DFT results

Ti_Si at the 60° perfect dislocation in Si (Fd-3m, no. 227) (Burgers vector 1/2⟨110⟩, line along ⟨110⟩, glide plane (111), core structure: glide set, with a 5/7 ring and its core atoms paired along the line, one defect per 15.4 Å of line) was studied in r2SCAN (remark: this method missed its lab check; the clean dislocation would itself be charged), where its defect–dislocation interaction energy at defect charge q = 0, with attraction counted as positive equals 1.53 eV.